Simulation summary

β-silicon nitride, Si–vacancy complex (SiN–VN), charge +1, spin 1/2, on the N site with 3 Si at a mean 1.73 Å and the N site with 3 Si at a mean 1.74 Å, about C1 symmetry, nucleus: Si with 2 N at 1.79 to 1.82 Å and 1 Si at 2.22 Å, 2.62 Å from the atom with the most spin / DFT-HSE06 (remark: the isotropic part lacks core polarization) / ²⁹Si Fermi contact term 66.3 MHz / ²⁹Si anisotropic HFCC A_aniso (A∥ = A_iso + 2A_aniso) -11.6 MHz